According to HSE06 hybrid DFT, the (010) face of Sn₂CuLa₈ (P1̄, No. 2) (19.3-Å-thick slab) (remark: doubtful: it includes the strain energy of another functional's geometry) has a surface energy γ of 0.9 J/m².
According to r²SCAN+D3(BJ)-ATM, the (10-10) surface of TaAgS2 (P63/mmc) (8.5 Å film) (remark: doubtful: it includes the strain energy of another functional's geometry) has a surface energy γ of 1.2 J/m².
According to HSE03, the (110) surface of CoPt2 (I4/mmm) (3.8 Å film) (remark: doubtful: it includes the strain energy of another functional's geometry) has a surface energy γ of 2.1 J/m².
According to MACE-MPA-0 (machine-learned potential), the (100) face of AlBP₂ (Pmn2₁, No. 31) (12.1-Å-thick slab) has a surface energy γ of 0.4 J/m².
At the DFT-LDA level, the (010) face of ZnNiRh₄ (C2/m, No. 12) (11.8-Å-thick slab) (remark: doubtful: it includes the strain energy of another functional's geometry) shows a surface energy γ of 3.2 J/m².
According to PET-OMat-S (machine-learned potential), the (001) face of NiCo₆Ti₅ (Immm, No. 71) (17.8-Å-thick slab) has a surface energy γ of 2.1 J/m².
According to HSE06 hybrid DFT, the (101̄0) face of GaCoY (P6̄2m, No. 189) (11.9-Å-thick slab) (remark: doubtful: it includes the strain energy of another functional's geometry) has a surface energy γ of 1.5 J/m².
According to SevenNet-l3i5 (machine-learned potential), the (010) face of Zn₈Pt₂Mn (Immm, No. 71) (10.5-Å-thick slab) (remark: not the ground state) has a surface energy γ of 0.7 J/m².
At the DFT (PBEsol) level, the (101̄0) face of Co₃Hf₂Ge (P6₃/mmc, No. 194) (4.3-Å-thick slab) shows a surface energy γ of 2.6 J/m².
At the r²SCAN+SOC level, the (100) surface of LaRuGe (P4/nmm) (12.9 Å film) (remark: doubtful: it includes the strain energy of another functional's geometry) shows a surface energy γ of 1.2 J/m².
According to r²SCAN+SOC, the (001) face of Au₄Y (C2/m, No. 12) (9.4-Å-thick slab) (remark: doubtful: it includes the strain energy of another functional's geometry) has a surface energy γ of 1.2 J/m².
According to vdW-DF-cx, the (100) face of In₂Pd (Fddd, No. 70) (8.2-Å-thick slab) (remark: doubtful: it includes the strain energy of another functional's geometry) has a surface energy γ of 1.0 J/m².
At the HSE06 hybrid DFT level, the (110) face of TiScO (P4/nmm, No. 129) (6.6-Å-thick slab) (remark: doubtful: it includes the strain energy of another functional's geometry) shows a surface energy γ of 1.4 J/m².
At the DFT (PBEsol) level, the (010) face of Hf₆CN₅ (Cmmm, No. 65) (13.6-Å-thick slab) shows a surface energy γ of 1.6 J/m².
At the HSE06 hybrid DFT level, the (111) surface of Rb2PoBr6 (Fm-3m) (18.7 Å film) shows a surface energy γ of 0.0 J/m².
At the DFT (PBEsol) level, the (010) face of Bi₂Au₃Mg₈ (Cmmm, No. 65) (14.6-Å-thick slab) shows a surface energy γ of 0.6 J/m².
At the r2SCAN meta-GGA level, the (001) surface of Co4GaSe8 (F-43m) (10.0 Å film) shows a surface energy γ of 0.3 J/m².
At the r2SCAN meta-GGA level, the (101̄0) face of YSeF (P6₃/mmc, No. 194) (7.0-Å-thick slab) shows a surface energy γ of 0.8 J/m².
According to r2SCAN meta-GGA, the (101) surface of Mg3RhAg2 (P4/mmm) (9.1 Å film) has a surface energy γ of 1.3 J/m².
According to DFT (PBEsol), the (100) face of InCo₂Hf₂ (P4/mbm, No. 127) (3.5-Å-thick slab) has a surface energy γ of 2.0 J/m².
At the SOGGA level, the (101̄0) face of Ga₂Ni₂ScLa (P3̄m1, No. 164) (7.4-Å-thick slab) (remark: doubtful: it includes the strain energy of another functional's geometry) shows a surface energy γ of 1.3 J/m².
At the PET-OMAD-S (machine-learned potential) level, the (112̄0) face of In₂O₃ (R3̄, No. 148) (8.3-Å-thick slab) shows a surface energy γ of 1.2 J/m².
At the WC level, the (100) face of PtK₂RbO₄ (I4̄m2, No. 119) (9.5-Å-thick slab) (remark: doubtful: it includes the strain energy of another functional's geometry) shows a surface energy γ of 0.6 J/m².
According to r²SCAN+rVV10+SOC, the (101) surface of Zr4AuAg (P4/mmm) (12.5 Å film) (remark: doubtful: it includes the strain energy of another functional's geometry) has a surface energy γ of 2.1 J/m².
At the HISS+SOC level, the (100) face of Zn₄LaMg₂ (I4/mmm, No. 139) (10.4-Å-thick slab) (remark: doubtful: it includes the strain energy of another functional's geometry) shows a surface energy γ of 1.1 J/m².
At the DFT (PBEsol) level, the (101) face of Au₄Ti (I4/m, No. 87) (13.5-Å-thick slab) shows a surface energy γ of 1.7 J/m².
According to PET-MAD-S 1.6 (machine-learned potential), the (100) face of In₂Ag₃Au₄ (C2/m, No. 12) (8.8-Å-thick slab) has a surface energy γ of 0.8 J/m².
At the r²SCAN+rVV10 level, the (110) surface of VN (I41md) (6.6 Å film) shows a surface energy γ of 3.7 J/m².
At the DFT (PBEsol) level, the (11-20) surface of HgZn2S2Se (R3m) (9.8 Å film) shows a surface energy γ of 0.2 J/m².
At the PET-OMat-S (machine-learned potential) level, the (010) face of Mo₂C (Pnnm, No. 58) (7.8-Å-thick slab) shows a surface energy γ of 2.8 J/m².
According to DFT-LDA, the (10-10) surface of PdPtSb2 (P-3m1) (7.1 Å film) (remark: doubtful: it includes the strain energy of another functional's geometry) has a surface energy γ of 0.9 J/m².
According to MACE-MPA-0 (machine-learned potential), the (100) face of AlGa₂CuSr (I4̄m2, No. 119) (10.5-Å-thick slab) has a surface energy γ of 0.9 J/m².